the reaction Mo(C6H6)* → Mo* + C6H6* on Mo/N-terminated β-Mo2N(001) was studied in optB88-vdW//rev-vdW-DF2 (remark: the same calculation in rev-vdW-DF2 missed its lab check; DFT didn't follow the whole path), where its transition-state energy relative to the adsorbed reactant equals 0.57 eV.

CHCHCCH* → C$_{2}$H$_{2}$* + CHC* over the Si-terminated (011) facet of IrSi (b < a < c) was studied in RPBE//rev-vdW-DF2, where its transition-state energy relative to the adsorbed reactant equals 2.43 eV.

Within rev-vdW-DF2, the dissociation of adsorbed Al(N(CH$_{3}$)$_{2}$)2F into adsorbed Al(N(CH$_{3}$)$_{2}$)2 and F on Al-terminated Al$_{3}$Ta(110) (remark: this method missed its lab check) is found to have a transition-state energy relative to the adsorbed reactant of 0.79 eV and an apparent activation energy relative to the gas-phase reactant of -2.31 eV.

Within RPBE//rev-vdW-DF2, the reaction NiCp(NO)* → Ni(Cp)* + NO* on Ni-terminated δ-Ni2Si(100) (axes b < a < c) is found to have a transition-state energy relative to the adsorbed reactant of 0.44 eV and an apparent activation energy relative to the gas-phase reactant of -0.90 eV.

the reaction Ni(CH2CHCH2)(Cp)* → Ni(Cp)* + CH2CHCH2* on Al/Ni-terminated NiAl(110) was studied in RPBE//rev-vdW-DF2 (remark: DFT didn't follow the whole path; the reactant is unbound in this method, so this means little), where its transition-state energy relative to the adsorbed reactant equals 1.82 eV.

the elementary step Si$_{2}$Cl$_{6}$* → SiCl$_{2}$SiCl$_{3}$* + Cl* at the Ni/Si-terminated (111) surface of NiSi was studied in r2SCAN+rVV10//rev-vdW-DF2 (remark: the same calculation in rev-vdW-DF2 missed its lab check), where its transition-state energy relative to the adsorbed reactant equals 0.53 eV and its apparent activation energy relative to the gas-phase reactant equals -0.05 eV.

the elementary step cyclo[C(CHCH$_{2}$)CHCHCHCH]* → cyclo[C(CHCH)CHCHCHCH]* + H* on the Al/Co-terminated CoAl(110) surface was studied in RPBE//rev-vdW-DF2, where its transition-state energy relative to the adsorbed reactant equals 0.46 eV.

Within r2SCAN+rVV10//rev-vdW-DF2, the reaction Mo((CH3)3CN)2(N(CH3)2)2* → Mo((CH3)3CN)2(N(CH3)2)* + N(CH3)2* on Mo(110) (remark: the same calculation in rev-vdW-DF2 missed its lab check) is found to have a transition-state energy relative to the adsorbed reactant of 0.74 eV and an apparent activation energy relative to the gas-phase reactant of -4.54 eV.

Within r2SCAN+rVV10//rev-vdW-DF2, the dissociation of adsorbed CH$_{3}$C(CH)OH into adsorbed CH$_{3}$C(C)OH and H on Cu(111) (remark: the same calculation in rev-vdW-DF2 missed its lab check) is found to have a transition-state energy relative to the adsorbed reactant of 0.91 eV.

Within rev-vdW-DF2, CH₃CNHC* dissociation to CH₃CNC* + H* at the (111) surface of rhodium (remark: this method missed its lab check) is found to have a transition-state energy relative to the adsorbed reactant of 1.31 eV.

Within r2SCAN+rVV10//rev-vdW-DF2, the reaction Ti(CH3C(CH3)O)* → Ti* + CH3C(CH3)O* on Si-terminated C49-TiSi2(021) (axes a < c < b) (remark: the same calculation in rev-vdW-DF2 missed its lab check; the saddle has no imaginary mode on a rigid slab) is found to have a transition-state energy relative to the adsorbed reactant of 1.32 eV.

Within RPBE//rev-vdW-DF2, the reaction RuO(MeCp)* → Ru(MeCp)* + O* on Ru(0001) is found to have a transition-state energy relative to the adsorbed reactant of 0.18 eV.

Within rev-vdW-DF2, Ti(NH$_{3}$)Cl$_{2}$(ad) → Ti(HCl)(NH$_{2}$)Cl(ad) on TiN(100) (N/Ti-terminated) (remark: this method missed its lab check) is found to have a transition-state energy relative to the adsorbed reactant of 1.63 eV.

Within optB88-vdW//rev-vdW-DF2, the reaction MoOCl2* → MoOCl* + Cl* on Si-terminated hexagonal MoSi2(10-11) (remark: the same calculation in rev-vdW-DF2 missed its lab check) is found to have a transition-state energy relative to the adsorbed reactant of 0.94 eV.

the reaction AlH3Cl* → AlH3* + Cl* on Al-terminated θ-CuAl2(001) was studied in r2SCAN+rVV10//rev-vdW-DF2 (remark: the same calculation in rev-vdW-DF2 missed its lab check), where its transition-state energy relative to the adsorbed reactant equals 0.43 eV.

Within optB88-vdW//rev-vdW-DF2, the reaction Ir(EtCp)(cod)* → Ir(cyclo[CCH2CH2CHCHCH2CH2CH])(EtCp)* + H* on Ir(111) precovered with 0.6 (EtCp) per nm² (1.61 nm² cell, cod: 1,5-cyclooctadiene) (remark: the same calculation in rev-vdW-DF2 missed its lab check on clean surfaces' barriers) is found to have a transition-state energy relative to the adsorbed reactant of 0.66 eV.

Within optB88-vdW//rev-vdW-DF2, the reaction iPr-amd* → CH3CH(CH2)NC(CH3)NCH(CH3)CH3* + H* on Co(0001) (iPr-amd: N,N'-diisopropylacetamidinate) (remark: the same calculation in rev-vdW-DF2 missed its lab check) is found to have a transition-state energy relative to the adsorbed reactant of 0.94 eV.

Within rev-vdW-DF2, SiH$_{3}$(ads) → SiH$_{2}$(ads) + H(ads) on Si-terminated CoSi$_{2}$(111) (remark: this method missed its lab check) is found to have a transition-state energy relative to the adsorbed reactant of 0.27 eV.

Within rev-vdW-DF2, the elementary step Al(CH$_{3}$)$_{3}$I* → Al(CH$_{3}$)$_{3}$* + I* at the Al/Sc-terminated (111) surface of Al$_{3}$Sc (remark: this method missed its lab check; an adsorbate has partly split) is found to have a transition-state energy relative to the adsorbed reactant of 0.09 eV.

Within RPBE//rev-vdW-DF2, SiHF$_{3}$(ads) → SiHF$_{2}$(ads) + F(ads) on Si-terminated NbSi$_{2}$(10-12) is found to have a transition-state energy relative to the adsorbed reactant of 0.56 eV and an apparent activation energy relative to the gas-phase reactant of 0.63 eV.

the surface reaction HF(ads) → F(ads) + H(ads) on W(110) was studied in rev-vdW-DF2 (remark: this method missed its lab check), where its transition-state energy relative to the adsorbed reactant equals 0.08 eV and its apparent activation energy relative to the gas-phase reactant equals -0.23 eV.

the Ru(C$_{6}$H$_{6}$)_ads → Ru_ads + C$_{6}$H$_{6}$_ads step on the Al-terminated RuAl(100) surface was studied in RPBE//rev-vdW-DF2 (remark: only an estimate, as no saddle converged), where its transition-state energy relative to the adsorbed reactant equals 2.17 eV.

C$_{2}$H$_{4}$(ads) → CH$_{2}$CH(ads) + H(ads) on Al-terminated Al$_{3}$Ti(110) was studied in rev-vdW-DF2 (remark: this method missed its lab check), where its transition-state energy relative to the adsorbed reactant equals 0.86 eV and its apparent activation energy relative to the gas-phase reactant equals 0.38 eV.

Within r2SCAN+rVV10//rev-vdW-DF2, the fragmentation of the cyclic adsorbate C(CH$_{2}$CH$_{3}$)(SiCl$_{2}$)CHCHCHCH into ethyl-Cp and SiCl$_{2}$ adspecies on the silicon-terminated (111) facet of NiSi$_{2}$ (remark: the same calculation in rev-vdW-DF2 missed its lab check) is found to have a transition-state energy relative to the adsorbed reactant of 1.62 eV.